InP (space group P42/mnm), (001) surface, 14.6 Å film by DFT-HSE06 → theoretical bandgap energy 1.47 eV; vs experiment: InP (phase not stated): band gap 1.35 eV (p-type layer)
Al2Cu, (010) film, about 8 Å thick ({110} on the underlying cubic axes), with Ni for the outermost Cu by HISS+SOC → theoretical bandgap energy 0.00 eV
hexagonal Sc2RhGa3(10-10) surface (space group P63/mmc), 13.6 Å film by optB88-vdW → theoretical bandgap energy 0.00 eV
monoclinic ordered In0.2Ga0.2Al0.6As(010) surface (space group Cm), 6.1 Å film by DFT-HSE06 → theoretical bandgap energy 0.96 eV
chalcopyrite ZnGeP2 (space group I-42d) by AM05 → theoretical bandgap energy 1.17 eV; vs experiment: band gap 2.2 eV
monoclinic ordered Ga0.25Al0.75P0.5Sb0.5(010) surface (space group Cm), 10.3 Å film by AM05 → theoretical bandgap energy 0.77 eV
monoclinic Ag2HgGeSeTe3(010) surface (space group Cm), 13.3 Å film by DFT-HSE06 → theoretical bandgap energy 1.21 eV
cubic BaSrSi(110) surface (space group F-43m), 10.9 Å film by DFT (LDA) → theoretical bandgap energy 0.27 eV
monoclinic K2BeO2(010) surface (space group P21/c), 11.5 Å film by HLE16 → theoretical bandgap energy 2.60 eV
tetragonal Zr5MoRh4(110) surface (space group P4/mmm), 4.7 Å film by r²SCAN+SOC → theoretical bandgap energy 0.00 eV
ZrNbSi2Bi2 (space group P4mm) by MS0 → theoretical bandgap energy 0.00 eV
orthorhombic CaNbO3(100) surface, 8.5 Å film by DFT-HSE06 → theoretical bandgap energy 0.00 eV
Ag3Al4 (space group R-3m), (11-20) surface, 7.4 Å film by DFT (LDA) → theoretical bandgap energy 0.00 eV
La8AgCu2 (space group C2/m), (110) surface, 5.0 Å film by DFT-HSE06 → theoretical bandgap energy 0.00 eV
CuZrP2 (space group P4/nmm), (100) surface, 8.9 Å film by DFT-HSE06 → theoretical bandgap energy 0.00 eV
orthorhombic ordered Mg0.6Zn0.4 (space group Immm) by HSE03 → theoretical bandgap energy 0.00 eV